Simulation summary

## CoAg3Ti3Al (C222)
MACE-MPA-0 (machine-learned potential) results
remark: doubtful: it relaxed to a cell whose proportions differ from the given one's by over 8%
ΔHf: 0.0 eV atom⁻¹

## Ge6SnSe8, As_Se (site 4 of 4) in a sheet, 1 of 16 replaced
HISS results
M_tot per cell: 1 Bohr magnetons
largest local spin magnetic moment μ_spin: 0.175 Bohr magnetons

## Sn2Al3CoSc3 (P31m, #157), C_i (q = 0), supercell of 27 atoms
HSE06 results
DOS within ~0.4 eV of EF: 0.307 states/eV per atom

## (110) Cu2NiMo surface (P4mm, #99), film thickness 3.7 Å
HSE12s results
DOS within ~0.2 eV of EF: 0.298 states/eV per atom

## (100) TiY8 surface (I4/mmm, #139), film thickness 10.4 Å
HSE06 results
DOS within ~0.2 eV of EF: 1.344 states/eV per atom

## Ni2ZrSi2 (I4/mmm, #139), Ge_Ni, 1 of 10 replaced
HSE06 results
DOS within ~0.4 eV of EF: 0.300 states/eV per atom

## Al6Au2Pd (Immm, #71)
LDA (VWN) results
DOS within ~0.2 eV of EF: 0.324 states/eV per atom

## Pt3SeS3Te2 (P3m1, #156), V_Te (q = 0) (site 2 of 2), supercell of 36 atoms
r2SCAN+D3(BJ) results
DOS within ~0.4 eV of EF: 0.283 states/eV per atom

## Nb2IrS6 (C2/m), sheet, 2 layers
r2SCAN+D3(BJ) results
remark: doubtful
vacuum work function: 5.1 eV

## Sn8In4Cu2AuPd (C2/m, #12)
WC results
remark: doubtful: it includes the strain energy of another functional's geometry
ΔHf: 0.0 eV atom⁻¹

## Ga2V3 (P4/mbm, #127)
HISS results
calculated VBM–CBM gap: 0.0 eV

## Pt2Nb (Immm, #71)
HISS results
DOS within ~0.2 eV of EF: 0.406 states/eV per atom
mean carrier speed at the Fermi energy: 8.009 10⁵ m/s